Simulation summary

CeSrBr6 in C2/c by r²SCAN+rVV10 -> DOS effective mass m_d* of the conduction band 40 m_e, effective density of states in the conduction band at 300 K 6.3e+21 cm⁻³, energy of the next conduction band above the lowest one 0.00 eV, m_h* 4.9 m_e, in-plane hole mass 10 m_e, hole density-of-states effective mass 6.3 m_e
AcTeCl in Pnma by r²SCAN+rVV10 -> mean atoms-in-molecules (AIM) basin volume for Ac 24.7 Å^3, mean atoms-in-molecules (AIM) basin volume for Te 41.6 Å^3, mean atoms-in-molecules (AIM) basin volume for Cl 25.8 Å^3
Ta3ZnCa4N8 in R-3m by DFT (r2SCAN) -> resistivity–mean free path product along the worst axis 30.8 ×10⁻¹⁶ Ω m²
BiAlBr6 in P-1 by r²SCAN+rVV10 -> bulk modulus B 13 GPa
Cu4TlS3 in P4/mmm by DFT (r2SCAN) (remark: metallic, and in good metals electrons carry most of the heat) -> Pugh's ductility index (B/G) 3.10, compressional wave velocity 3.48 km/s, transverse sound velocity 1.65 km/s, average speed of sound 1.86 km/s, θ_Debye 213 K, amorphous limit of the lattice thermal conductivity 0.56 W m⁻¹ K⁻¹
BiLaSb in Cmce by r²SCAN+rVV10 -> occupied Bi 6p band center relative to the Fermi level -2.34 eV, number of 5s electrons per antimony atom in filled states 1.6, occupied Sb 5s band center relative to the Fermi level -8.67 eV, number of 5p electrons per antimony atom in filled states 3.5, occupied Sb 5p band center relative to the Fermi level -1.89 eV
GaRu2CaP in I4mm by DFT (r2SCAN) -> C11 219 GPa, C12 66.9 GPa, C13 82.3 GPa, C33 143 GPa, C44 50.9 GPa, C66 93.8 GPa
Ba3TeS2 in P-3m1 by r²SCAN with spin–orbit coupling -> valence-band spin splitting 0.00 meV, valence-band spin-splitting coefficient α 0.00 eV Å, energy separation of the spin-split conduction bands 0.00 meV, coefficient α of the linear-in-k spin splitting in the conduction band 0.00 eV Å
YNi4Zn in F-43m by DFT (r2SCAN) -> mean atoms-in-molecules (AIM) basin volume for Y 13.3 Å^3, mean atoms-in-molecules (AIM) basin volume for Ni 13.2 Å^3, mean atoms-in-molecules (AIM) basin volume for Zn 14.1 Å^3
YFe4In in F-43m by DFT (r2SCAN) -> magnetic polarization J 1.21 T, P(E_F) -17 %
MnFe3 in P-6m2 by DFT (r2SCAN) -> E_f 0.19 eV atom⁻¹
WMo3 in Pm-3n by DFT (r2SCAN) -> G 114 GPa, E-modulus 300 GPa, lateral contraction ratio ν 0.32, mass density 12.3 g/cm^3, bulk modulus B 279 GPa, elastic anisotropy index Aᵁ 1.0
ScNi2B2 in I4/mmm by DFT (r2SCAN) (remark: metallic, and in good metals electrons carry most of the heat) -> Pugh's ductility index (B/G) 1.80, compressional wave velocity 7.89 km/s, transverse sound velocity 4.46 km/s, average speed of sound 4.96 km/s, θ_Debye 683 K, amorphous limit of the lattice thermal conductivity 2.0 W m⁻¹ K⁻¹
AgCu4Ti in F-43m by DFT (r2SCAN) -> E_f -0.03 eV atom⁻¹
Sn4Zr5 in P63/mcm by DFT (r2SCAN) -> ε_2 at 3 eV excluding the intraband (Drude) term 16, ε_2 at 5 eV excluding the intraband (Drude) term 11
Zn9ZrMg2 in R-3m by DFT (r2SCAN) -> R at λ = 450 nm 62 %, R at λ = 550 nm 61 %, R at λ = 633 nm 57 %, R at λ = 650 nm 58 %